Relaxed structures from a DFT study of Zn(C2H5)2 adsorbed on Ir(111) precovered with 2.5 Me-amd per nm²

They can include metastable forms and reference structures, such as a clean host or a free molecule. Learned potentials proposed many of the starting structures, and made any amorphous part.

A slab (C20H46Ir150N8Zn), relaxed in rev-vdW-DF2 with the first 100 atoms held:
225
Lattice="13.643 0 0 -6.8215 11.8152 0 0 0 37.5" pbc="T T F"
Ir 1.364 0.788 6
Ir 4.093 0.788 6
Ir 6.821 0.788 6
Ir 9.55 0.788 6
Ir 12.279 0.788 6
Ir 0 3.151 6
Ir 2.729 3.151 6
Ir 5.457 3.151 6
Ir 8.186 3.151 6
Ir 10.914 3.151 6
Ir -1.364 5.514 6
Ir 1.364 5.514 6
Ir 4.093 5.514 6
Ir 6.822 5.514 6
Ir 9.55 5.514 6
Ir -2.729 7.877 6
Ir 0 7.877 6
Ir 2.729 7.877 6
Ir 5.457 7.877 6
Ir 8.186 7.877 6
Ir -4.093 10.24 6
Ir -1.364 10.24 6
Ir 1.364 10.24 6
Ir 4.093 10.24 6
Ir 6.822 10.24 6
Ir 0 0 8.228
Ir 2.729 0 8.228
Ir 5.457 0 8.228
Ir 8.186 0 8.228
Ir 10.914 0 8.228
Ir -1.364 2.363 8.228
Ir 1.364 2.363 8.228
Ir 4.093 2.363 8.228
Ir 6.822 2.363 8.228
Ir 9.55 2.363 8.228
Ir -2.729 4.726 8.228
Ir 0 4.726 8.228
Ir 2.729 4.726 8.228
Ir 5.457 4.726 8.228
Ir 8.186 4.726 8.228
Ir -4.093 7.089 8.228
Ir -1.364 7.089 8.228
Ir 1.364 7.089 8.228
Ir 4.093 7.089 8.228
Ir 6.821 7.089 8.228
Ir -5.457 9.452 8.228
Ir -2.729 9.452 8.228
Ir 0 9.452 8.228
Ir 2.729 9.452 8.228
Ir 5.457 9.452 8.228
Ir 0 1.575 10.456
Ir 2.729 1.575 10.456
Ir 5.457 1.575 10.456
Ir 8.186 1.575 10.456
Ir 10.914 1.575 10.456
Ir -1.364 3.938 10.456
Ir 1.364 3.938 10.456
Ir 4.093 3.938 10.456
Ir 6.822 3.938 10.456
Ir 9.55 3.938 10.456
Ir -2.729 6.301 10.456
Ir 0 6.301 10.456
Ir 2.729 6.301 10.456
Ir 5.457 6.301 10.456
Ir 8.186 6.301 10.456
Ir -4.093 8.665 10.456
Ir -1.364 8.665 10.456
Ir 1.364 8.665 10.456
Ir 4.093 8.665 10.456
Ir 6.821 8.665 10.456
Ir -5.457 11.027 10.456
Ir -2.729 11.027 10.456
Ir 0 11.027 10.456
Ir 2.729 11.027 10.456
Ir 5.457 11.027 10.456
Ir 1.364 0.788 12.684
Ir 4.093 0.788 12.684
Ir 6.821 0.788 12.684
Ir 9.55 0.788 12.684
Ir 12.279 0.788 12.684
Ir 0 3.151 12.684
Ir 2.729 3.151 12.684
Ir 5.457 3.151 12.684
Ir 8.186 3.151 12.684
Ir 10.914 3.151 12.684
Ir -1.364 5.514 12.684
Ir 1.364 5.514 12.684
Ir 4.093 5.514 12.684
Ir 6.822 5.514 12.684
Ir 9.55 5.514 12.684
Ir -2.729 7.877 12.684
Ir 0 7.877 12.684
Ir 2.729 7.877 12.684
Ir 5.457 7.877 12.684
Ir 8.186 7.877 12.684
Ir -4.093 10.24 12.684
Ir -1.364 10.24 12.684
Ir 1.364 10.24 12.684
Ir 4.093 10.24 12.684
Ir 6.822 10.24 12.684
Ir 5.455 0.017 14.909
Ir 8.188 0.001 14.884
Ir 10.916 0 14.882
Ir -1.363 2.362 14.881
Ir 1.367 2.361 14.886
Ir 4.093 2.358 14.911
Ir 6.808 2.353 14.916
Ir 9.548 2.388 14.92
Ir 2.74 4.714 14.92
Ir 5.444 4.714 14.913
Ir 8.184 4.728 14.91
Ir 10.898 4.722 14.916
Ir 0.004 4.75 14.917
Ir -1.35 7.081 14.915
Ir 1.363 7.086 14.908
Ir 4.092 7.09 14.879
Ir 6.842 7.077 14.913
Ir 9.533 7.098 14.949
Ir -5.453 9.447 14.924
Ir -2.74 9.44 14.909
Ir 0.018 9.444 14.91
Ir 2.715 9.44 14.918
Ir 5.46 9.451 14.886
Ir -6.807 11.801 14.918
Ir -4.106 11.802 14.912
Ir 6.821 3.931 17.043
Ir 2.759 6.299 17.049
Ir -1.366 8.693 17.05
Ir -0.011 1.591 17.065
Ir 2.692 1.567 17.061
Ir 8.196 1.56 17.068
Ir 10.926 1.556 17.066
Ir -1.352 3.916 17.059
Ir 1.354 3.917 17.071
Ir -2.709 6.306 17.051
Ir 5.436 6.314 17.058
Ir 4.108 8.659 17.075
Ir 6.771 8.661 17.062
Ir -2.703 11.047 17.052
Ir 0.013 11.032 17.056
Ir 2.741 11.047 17.066
Ir 5.435 11.019 17.071
Ir 5.467 1.581 17.202
Ir 4.093 3.935 17.195
Ir 9.557 3.939 17.193
Ir -0.003 6.305 17.195
Ir 8.178 6.291 17.192
Ir -4.072 8.695 17.189
Ir 1.36 8.667 17.201
Ir -5.457 11.023 17.195
N 9.414 4.094 19.25
N 8.096 6.028 19.236
N 0.083 6.47 19.248
N -4.005 8.93 19.238
N 5.341 1.73 19.254
N 4.17 3.758 19.251
N 1.306 8.469 19.252
N -5.329 10.858 19.252
H -1.395 5.007 19.431
H -3.069 7.074 19.439
H 6.748 0.202 19.456
H -0.05 0.431 19.488
H 10.932 2.682 19.509
H 3.472 5.717 19.458
H 7.197 7.904 19.468
H 2.068 10.406 19.455
C 4.646 2.681 19.888
C 8.599 4.958 19.865
C 0.784 7.414 19.889
C -4.538 9.979 19.876
C 5.941 0.659 20.047
C 3.491 4.782 20.039
C -0.596 5.448 20.044
C 7.251 6.943 20.001
C -3.144 8.022 19.993
C 0.817 0.063 20.053
C 10.048 3.048 20.051
H 6.213 6.563 20.082
H -2.116 8.425 20.092
C 1.991 9.485 20.051
H 1.476 0.932 20.246
H 9.376 2.181 20.195
H 2.44 4.501 20.244
H 0.086 4.624 20.328
H 3.023 9.176 20.301
H -1.611 11.673 20.272
H 6.379 1.034 20.987
H 10.379 3.429 21.032
H 4.01 4.985 20.992
H -1.059 5.872 20.952
H 7.655 7.131 21.01
H -3.552 7.8 20.994
H 1.439 9.722 20.976
H -6.37 11.469 21.009
C 8.197 4.7 21.303
C -4.204 10.188 21.339
C 4.358 2.523 21.368
C 1.019 7.277 21.379
H 8.259 3.632 21.539
H 7.162 5.021 21.469
H -3.166 9.894 21.538
H 3.369 2.93 21.611
H 2.02 7.64 21.643
H -4.313 11.239 21.625
H 4.367 1.468 21.658
H 0.948 6.232 21.698
H 5.099 3.051 21.993
H 8.836 5.244 22.02
H 0.289 7.862 21.963
H -4.853 9.587 21.999
H -1.926 11.381 23.317
H -0.771 10.072 23.613
H -0.272 11.758 23.818
C -1.107 11.059 23.978
C -1.545 11.009 25.451
H -2.355 10.27 25.58
H 3.927 3.287 25.96
H -0.714 10.655 26.085
Zn 4.647 0.893 26.17
C 4.004 2.609 26.829
H 2.97 2.467 27.186
H 5.887 3.451 27.59
C 4.858 3.258 27.929
H 4.44 4.225 28.254
H 4.928 2.622 28.823

A slab (C20H46Ir150N8Zn), relaxed in rev-vdW-DF2 with the first 100 atoms held:
225
Lattice="13.643 0 0 -6.8215 11.8152 0 0 0 37.5" pbc="T T F"
Ir 1.364 0.788 6
Ir 4.093 0.788 6
Ir 6.821 0.788 6
Ir 9.55 0.788 6
Ir 12.279 0.788 6
Ir 0 3.151 6
Ir 2.729 3.151 6
Ir 5.457 3.151 6
Ir 8.186 3.151 6
Ir 10.914 3.151 6
Ir -1.364 5.514 6
Ir 1.364 5.514 6
Ir 4.093 5.514 6
Ir 6.822 5.514 6
Ir 9.55 5.514 6
Ir -2.729 7.877 6
Ir 0 7.877 6
Ir 2.729 7.877 6
Ir 5.457 7.877 6
Ir 8.186 7.877 6
Ir -4.093 10.24 6
Ir -1.364 10.24 6
Ir 1.364 10.24 6
Ir 4.093 10.24 6
Ir 6.822 10.24 6
Ir 0 0 8.228
Ir 2.729 0 8.228
Ir 5.457 0 8.228
Ir 8.186 0 8.228
Ir 10.914 0 8.228
Ir -1.364 2.363 8.228
Ir 1.364 2.363 8.228
Ir 4.093 2.363 8.228
Ir 6.822 2.363 8.228
Ir 9.55 2.363 8.228
Ir -2.729 4.726 8.228
Ir 0 4.726 8.228
Ir 2.729 4.726 8.228
Ir 5.457 4.726 8.228
Ir 8.186 4.726 8.228
Ir -4.093 7.089 8.228
Ir -1.364 7.089 8.228
Ir 1.364 7.089 8.228
Ir 4.093 7.089 8.228
Ir 6.821 7.089 8.228
Ir -5.457 9.452 8.228
Ir -2.729 9.452 8.228
Ir 0 9.452 8.228
Ir 2.729 9.452 8.228
Ir 5.457 9.452 8.228
Ir 0 1.575 10.456
Ir 2.729 1.575 10.456
Ir 5.457 1.575 10.456
Ir 8.186 1.575 10.456
Ir 10.914 1.575 10.456
Ir -1.364 3.938 10.456
Ir 1.364 3.938 10.456
Ir 4.093 3.938 10.456
Ir 6.822 3.938 10.456
Ir 9.55 3.938 10.456
Ir -2.729 6.301 10.456
Ir 0 6.301 10.456
Ir 2.729 6.301 10.456
Ir 5.457 6.301 10.456
Ir 8.186 6.301 10.456
Ir -4.093 8.665 10.456
Ir -1.364 8.665 10.456
Ir 1.364 8.665 10.456
Ir 4.093 8.665 10.456
Ir 6.821 8.665 10.456
Ir -5.457 11.027 10.456
Ir -2.729 11.027 10.456
Ir 0 11.027 10.456
Ir 2.729 11.027 10.456
Ir 5.457 11.027 10.456
Ir 1.364 0.788 12.684
Ir 4.093 0.788 12.684
Ir 6.821 0.788 12.684
Ir 9.55 0.788 12.684
Ir 12.279 0.788 12.684
Ir 0 3.151 12.684
Ir 2.729 3.151 12.684
Ir 5.457 3.151 12.684
Ir 8.186 3.151 12.684
Ir 10.914 3.151 12.684
Ir -1.364 5.514 12.684
Ir 1.364 5.514 12.684
Ir 4.093 5.514 12.684
Ir 6.822 5.514 12.684
Ir 9.55 5.514 12.684
Ir -2.729 7.877 12.684
Ir 0 7.877 12.684
Ir 2.729 7.877 12.684
Ir 5.457 7.877 12.684
Ir 8.186 7.877 12.684
Ir -4.093 10.24 12.684
Ir -1.364 10.24 12.684
Ir 1.364 10.24 12.684
Ir 4.093 10.24 12.684
Ir 6.822 10.24 12.684
Ir 5.455 0.017 14.909
Ir 8.188 0.001 14.884
Ir 10.916 0 14.882
Ir -1.363 2.363 14.881
Ir 1.367 2.361 14.885
Ir 4.093 2.358 14.912
Ir 6.808 2.353 14.916
Ir 9.548 2.388 14.921
Ir 2.74 4.714 14.92
Ir 5.444 4.715 14.913
Ir 8.184 4.729 14.91
Ir 10.897 4.722 14.917
Ir 0.004 4.75 14.918
Ir -1.351 7.081 14.916
Ir 1.363 7.087 14.908
Ir 4.092 7.09 14.879
Ir 6.842 7.077 14.914
Ir -5.453 9.448 14.924
Ir -2.739 9.44 14.909
Ir 0.018 9.443 14.911
Ir 2.715 9.44 14.919
Ir 5.46 9.45 14.885
Ir -6.807 11.802 14.917
Ir -4.106 11.802 14.913
Ir 9.533 7.098 14.95
Ir 6.821 3.931 17.044
Ir 2.76 6.298 17.048
Ir -0.011 1.593 17.065
Ir 2.692 1.568 17.061
Ir 8.196 1.559 17.068
Ir 10.926 1.556 17.066
Ir -1.352 3.916 17.06
Ir 1.354 3.916 17.071
Ir -2.709 6.307 17.053
Ir 5.435 6.315 17.059
Ir -1.366 8.693 17.052
Ir 4.11 8.659 17.074
Ir 6.771 8.66 17.063
Ir -2.702 11.046 17.053
Ir 0.013 11.032 17.057
Ir 2.74 11.049 17.066
Ir 5.434 11.018 17.07
Ir 5.467 1.58 17.201
Ir 4.093 3.934 17.196
Ir 9.557 3.939 17.194
Ir -0.003 6.305 17.195
Ir 8.178 6.292 17.196
Ir -4.072 8.695 17.192
Ir 1.361 8.666 17.199
Ir -5.457 11.023 17.192
N 9.409 4.091 19.25
N 8.087 6.024 19.241
N 0.091 6.471 19.248
N -4.009 8.936 19.241
N -5.338 10.861 19.247
N 5.345 1.731 19.253
N 4.174 3.758 19.251
N 1.325 8.461 19.25
H -3.069 7.083 19.445
H 6.75 0.2 19.456
H -0.071 0.421 19.48
H 10.938 2.693 19.516
H -1.42 5.045 19.45
H 3.482 5.719 19.458
H 7.19 7.897 19.484
H 2.077 10.401 19.46
C 4.652 2.683 19.888
C 8.585 4.948 19.865
C 0.809 7.403 19.887
C -4.544 9.988 19.874
C 0.799 0.061 20.046
C 5.944 0.66 20.046
C 10.043 3.045 20.05
C 3.497 4.784 20.039
C -0.588 5.451 20.045
C 7.238 6.932 20.008
C -3.154 8.028 20.002
C 2.029 9.469 20.043
H 6.199 6.553 20.08
H -2.129 8.433 20.117
H 1.449 0.936 20.238
H 9.378 2.169 20.176
H 2.444 4.506 20.241
H 0.08 4.602 20.286
H 3.073 9.167 20.251
H -1.61 11.676 20.273
H 6.383 1.037 20.985
H 10.356 3.419 21.039
H 4.014 4.984 20.993
H -1.007 5.866 20.978
H 7.635 7.109 21.023
H -3.575 7.8 20.996
H 1.508 9.685 20.99
H -6.387 11.465 21.002
C 8.168 4.673 21.296
C -4.218 10.208 21.337
C 4.376 2.525 21.37
C 1.075 7.243 21.37
H 8.22 3.601 21.514
H 7.133 4.999 21.458
H 4.343 1.466 21.649
H 3.41 2.97 21.633
H 2.071 7.622 21.625
H -3.197 9.876 21.559
H -4.291 11.269 21.598
H 1.034 6.189 21.665
H 5.149 3.013 21.989
H 8.802 5.201 22.028
H 0.341 7.794 21.982
H -4.903 9.65 21.996
H 4.68 5.665 23.336
H 4.317 4.222 24.299
H 6.808 4.778 24.392
C 4.684 5.258 24.362
H 3.937 5.829 24.934
C 6.078 5.336 25.004
H 6.432 6.381 25.01
Zn 6.199 4.666 26.833
H 6.11 2.915 28.633
C 6.328 3.997 28.656
H 7.382 4.081 28.969
H 4.353 4.596 29.415
C 5.417 4.697 29.677
H 5.629 5.774 29.747
H 5.54 4.279 30.69
